Compound  Space group  Theory  Hydrostatic bulk modulus [GPa]  experimental value
CuTiSnS4  No. 74  r²SCAN  81.2  -
CaGa4Se7  No. 31  r2SCAN+rVV10  23.7  -
ordered Bi2Se1.5S1.5  No. 26  r2SCAN+rVV10  33.5  -
CeNi4Cd  No. 216  r²SCAN  147  -
LaIr2Ga9  No. 191  r²SCAN  93.1  -
Ti2Co3Si  P63/mmc  r²SCAN  214  -
Bi2MgO5  No. 14  r²SCAN  63.9  -
TlCu2TaS4  No. 40  r²SCAN  18.9  -
La4YSn3  No. 140  r²SCAN  47.3  -
Pb6In10S21  No. 12  r²SCAN  59.8  -
KPrF4  No. 62  r²SCAN  61.7  -
SiO2  No. 74  r²SCAN  83.5  SiO2 (amorphous): bulk modulus = 36.5 GPa (isothermal)
Sr8RhAg2  No. 12  r2SCAN+rVV10  15.4  -
CuNiTe3  No. 36  r²SCAN  62.8  -
CuGaSnSe4  No. 82  r2SCAN+rVV10  42.6  -
La5AuIn4  No. 123  r²SCAN  51.2  -
ordered Ba0.75Ca0.25  No. 123  r²SCAN  9.0  -
Y4RhBi  P21/m  r²SCAN  51.6  -
Al2BiAs  No. 122  r2SCAN+rVV10  60.3  -
A15 Nb3Au  -  r²SCAN  191  -
Y5Ga3  No. 193  r²SCAN  59.7  -
CdGa4P4S  R3m  r²SCAN  81.5  -
C14 Laves phase TmRu2  -  r²SCAN  187  -
Ag2B2Se3S  C2  r²SCAN  78.5  -